Ca2Ni3GaAs4 (P-4m2, No. 115) by DFT (r2SCAN) → band centre from the Fermi level (filled shells, As 4s) -11.83 eV, electrons per atom (filled shells, As 4p) 3.9, band centre from the Fermi level (filled shells, As 4p) -4.29 eV
La6Ge2Bi3Te (C2/m, No. 12) by r2SCAN+rVV10 → band centre from the Fermi level (filled shells, Ge 4p) -0.73 eV, electrons per atom (filled shells, Bi 6s) 1.6, band centre from the Fermi level (filled shells, Bi 6s) -9.96 eV, electrons per atom (filled shells, Bi 6p) 3.7, band centre from the Fermi level (filled shells, Bi 6p) -1.43 eV, electrons per atom (filled shells, Te 5s) 1.6
Pb2SbBr (R-3m) by r2SCAN+rVV10 → band centre from the Fermi level (filled shells, Sb 5p) -2.75 eV, electrons per atom (filled shells, Br 4p) 5.4, band centre from the Fermi level (filled shells, Br 4p) -4.23 eV
HfNbTe4 (P-3m1, No. 164) by r2SCAN+rVV10 → band centre from the Fermi level (filled shells, Te 5p) -3.03 eV
K3U2TiS6 (C2/m, No. 12) by DFT (r2SCAN) → band centre from the Fermi level (filled shells, Ti 3d) -1.90 eV, electrons per atom (filled shells, S 3p) 4.8, band centre from the Fermi level (filled shells, S 3p) -3.81 eV
Ag2MgGaTe4 (I-4, No. 82) by r2SCAN+rVV10 → band centre from the Fermi level (filled shells, Te 5s) -10.87 eV, electrons per atom (filled shells, Te 5p) 4.7, band centre from the Fermi level (filled shells, Te 5p) -2.19 eV
Sr2GeSbAs (P21/m, No. 11) by r2SCAN+rVV10 → band centre from the Fermi level (filled shells, Sb 5p) -2.39 eV, electrons per atom (filled shells, As 4s) 1.7, band centre from the Fermi level (filled shells, As 4s) -10.45 eV, electrons per atom (filled shells, As 4p) 4.5, band centre from the Fermi level (filled shells, As 4p) -2.23 eV
LaSnTe (P4/nmm, No. 129) by r2SCAN+rVV10 → band centre from the Fermi level (filled shells, Sn 5p) -1.93 eV, electrons per atom (filled shells, Te 5s) 1.6, band centre from the Fermi level (filled shells, Te 5s) -10.71 eV, electrons per atom (filled shells, Te 5p) 4.4, band centre from the Fermi level (filled shells, Te 5p) -2.40 eV
AgInBi2 (P4/mmm) by r2SCAN+rVV10 → band centre from the Fermi level (filled shells, Bi 6s) -10.93 eV, electrons per atom (filled shells, Bi 6p) 3.2, band centre from the Fermi level (filled shells, Bi 6p) -3.11 eV
Y8PtSe3S4 (R-3m, No. 166) by DFT (r2SCAN) → band centre from the Fermi level (filled shells, S 3p) -5.42 eV
YbAgBi (P63mc, No. 186) by r2SCAN+rVV10 → band centre from the Fermi level (filled shells, Bi 6s) -11.89 eV, electrons per atom (filled shells, Bi 6p) 3.8, band centre from the Fermi level (filled shells, Bi 6p) -3.29 eV
LaBi3 (Cmcm, No. 63) by r2SCAN+rVV10 → band centre from the Fermi level (filled shells, Bi 6p) -2.59 eV
Nb2SiTe4 (P2/m) by r2SCAN+rVV10 → band centre from the Fermi level (filled shells, Te 5p) -3.16 eV
Ni2InSe3 (P-3m1) by DFT (r2SCAN) → band centre from the Fermi level (filled shells, Se 4p) -3.81 eV
Ac3As2Se (Immm) by r2SCAN+rVV10 → band centre from the Fermi level (filled shells, As 4p) -2.57 eV, electrons per atom (filled shells, Se 4p) 4.5, band centre from the Fermi level (filled shells, Se 4p) -4.24 eV
LaSe2S (Cmcm) by r2SCAN+rVV10 → band centre from the Fermi level (filled shells, S 3p) -2.54 eV
La4AuAsTe2 (P2/m, No. 10) by r2SCAN+rVV10 → band centre from the Fermi level (filled shells, As 4s) -10.40 eV, electrons per atom (filled shells, As 4p) 3.8, band centre from the Fermi level (filled shells, As 4p) -2.41 eV, electrons per atom (filled shells, Te 5s) 1.6, band centre from the Fermi level (filled shells, Te 5s) -11.82 eV, electrons per atom (filled shells, Te 5p) 4.4
Y6CP2Te3 (C2/m, No. 12) by DFT (r2SCAN) → band centre from the Fermi level (filled shells, Te 5s) -12.18 eV, electrons per atom (filled shells, Te 5p) 4.6, band centre from the Fermi level (filled shells, Te 5p) -3.76 eV
Cr2SnTe4 (Fd-3m, No. 227) by r2SCAN+rVV10 → band centre from the Fermi level (filled shells, Te 5s) -11.84 eV, electrons per atom (filled shells, Te 5p) 4.4, band centre from the Fermi level (filled shells, Te 5p) -3.39 eV
USbTe (P4/nmm) by r2SCAN+rVV10 → band centre from the Fermi level (filled shells, Sb 5p) -2.98 eV, electrons per atom (filled shells, Te 5s) 1.6, band centre from the Fermi level (filled shells, Te 5s) -11.29 eV, electrons per atom (filled shells, Te 5p) 4.3, band centre from the Fermi level (filled shells, Te 5p) -2.97 eV
LaScCu2As4 (P4mm, No. 99) by DFT (r2SCAN) → band centre from the Fermi level (filled shells, Cu 3d) -3.03 eV, electrons per atom (filled shells, As 4s) 1.6, band centre from the Fermi level (filled shells, As 4s) -10.95 eV, electrons per atom (filled shells, As 4p) 3.7, band centre from the Fermi level (filled shells, As 4p) -3.22 eV
Rb3Ce2MgSe6 (C2/m, No. 12) by r2SCAN+rVV10 → band centre from the Fermi level (filled shells, Se 4p) -2.03 eV
LaAgAs2 (Pbcm, No. 57) by DFT (r2SCAN) → band centre from the Fermi level (filled shells, As 4s) -10.58 eV, electrons per atom (filled shells, As 4p) 3.7, band centre from the Fermi level (filled shells, As 4p) -2.66 eV
Y3TeSe2 (P-3m1) by r2SCAN+rVV10 → band centre from the Fermi level (filled shells, Se 4p) -5.35 eV
Sr2Ni4InSb3 (P-4m2, No. 115) by DFT (r2SCAN) → band centre from the Fermi level (filled shells, Sb 5s) -9.97 eV, electrons per atom (filled shells, Sb 5p) 3.9, band centre from the Fermi level (filled shells, Sb 5p) -3.47 eV
Hf2Mn4Ga3C3 (C2/c, No. 15) by DFT (r2SCAN) → band centre from the Fermi level (filled shells, Ga 4p) -3.97 eV, electrons per atom (filled shells, C 2p) 3.4, band centre from the Fermi level (filled shells, C 2p) -4.34 eV
LaNiAs (I41md, No. 109) by DFT (r2SCAN) → band centre from the Fermi level (filled shells, As 4s) -11.18 eV, electrons per atom (filled shells, As 4p) 3.8, band centre from the Fermi level (filled shells, As 4p) -3.37 eV
La3AuC (C2/m, No. 12) by DFT (r2SCAN) → band centre from the Fermi level (filled shells, C 2p) -1.77 eV
NaNiNpS3 (Cmcm, No. 63) by DFT (r2SCAN) → band centre from the Fermi level (filled shells, S 3p) -3.44 eV
AgSb4Se7 (P-3m1, No. 164) by r2SCAN+rVV10 → band centre from the Fermi level (filled shells, Se 4p) -3.10 eV
Sc4GaSiC2 (P-6m2, No. 187) by DFT (r2SCAN) → band centre from the Fermi level (filled shells, Si 3p) -1.89 eV, electrons per atom (filled shells, C 2p) 3.5, band centre from the Fermi level (filled shells, C 2p) -1.70 eV
EuAuSb (P63/mmc, No. 194) by r2SCAN+rVV10 → band centre from the Fermi level (filled shells, Sb 5s) -10.20 eV, electrons per atom (filled shells, Sb 5p) 3.8, band centre from the Fermi level (filled shells, Sb 5p) -3.30 eV